Simulation summary

barylite-1O (BaBe2Si2O7), V_O, at (0.13, 0.73, 0.86) on the 4b Wyckoff position; r2SCAN with HSE06 band edges (remark: further charges may be stable); (2+/0) level relative to the valence band maximum: 3.63 eV; (2+/0) level's depth below the conduction band minimum: 4.01 eV